{"compound": "monoclinic (P21/c) ZrO2 with In on 6.25% of the cation sites and compensating vacancies on 1.56% of the O sites", "system": "stress-free, one quasi-random Zr30In2O63 cell", "method": "r²SCAN+rVV10", "mean Z* of In [e]": 3.56, "mean Z* of Zr [e]": 5.27, "mean Z* of O [e]": -2.62}
{"compound": "monoclinic P21/c HfO2 with 6.25% cation-site In doping and 1.56% of O sites vacant for charge compensation", "system": "in-plane lattice fixed to the polar phase's (111) plane at +2% biaxial strain, most stable orientation of this phase, one Hf30In2O63 special quasirandom structure", "method": "r²SCAN+rVV10", "mean Z* of In [e]": 3.52, "mean Z* of Hf [e]": 5.13, "mean Z* of O [e]": -2.55}
{"compound": "In,Ta-codoped polar orthorhombic ZrO2 (Pca2₁) with 12.5% In and 12.5% Ta on the cation sites", "system": "0 GPa, Zr24In4Ta4O64 quasirandom supercell, single configuration", "method": "r²SCAN+rVV10", "mean Z* of In [e]": 3.69, "mean Z* of Zr [e]": 5.38, "mean Z* of Ta [e]": 6.29, "mean Z* of O [e]": -2.64}
{"compound": "tetragonal (P42/nmc) Hf0.5Zr0.5O2 co-doped with 3.12 at.% In and 3.12 at.% Ta (cation basis)", "system": "0 GPa, Hf15Zr15InTaO64 quasirandom supercell, single configuration", "method": "r²SCAN+rVV10", "remark": "the cell is held, and may deform if free", "mean Z* of In [e]": 3.61, "mean Z* of Hf [e]": 5.32, "mean Z* of Zr [e]": 5.40, "mean Z* of Ta [e]": 6.21, "mean Z* of O [e]": -2.67}
{"compound": "tetragonal (P42/nmc) phase of HfO2 doped with In on 18.8% of cation sites, with 4.69% of the O sites vacant for charge compensation", "system": "0 GPa, Hf26In6O61 quasirandom supercell, single configuration", "method": "r²SCAN+rVV10", "remark": "the tetragonal cell is distorted, and is tetragonal only on average", "mean Z* of In [e]": 3.56, "mean Z* of Hf [e]": 5.15, "mean Z* of O [e]": -2.54}
{"compound": "In,Nb-codoped polar orthorhombic HfO2 (Pca2₁) with 12.5% In and 12.5% Nb on the cation sites", "system": "0 GPa, Hf24In4Nb4O64 quasirandom supercell, single configuration", "method": "r²SCAN+rVV10", "mean Z* of In [e]": 3.67, "mean Z* of Hf [e]": 5.25, "mean Z* of Nb [e]": 6.19, "mean Z* of O [e]": -2.59}
{"compound": "monoclinic (P21/c) HfO2 with In on 3.12% of the cation sites and Nb on 3.12% of the cation sites", "system": "stress-free, one quasi-random Hf30InNbO64 cell", "method": "r²SCAN+rVV10", "mean Z* of In [e]": 3.66, "mean Z* of Hf [e]": 5.15, "mean Z* of Nb [e]": 6.12, "mean Z* of O [e]": -2.57}
{"compound": "tetragonal (P42/nmc) phase of HfO2 doped with In on 12.5% of cation sites, with 3.12% of the O sites vacant for charge compensation", "system": "0 GPa, Hf28In4O62 quasirandom supercell, single configuration", "method": "r²SCAN+rVV10", "remark": "the tetragonal cell is distorted, and is tetragonal only on average; the cell is held, and may deform if free", "mean Z* of In [e]": 3.59, "mean Z* of Hf [e]": 5.19, "mean Z* of O [e]": -2.58}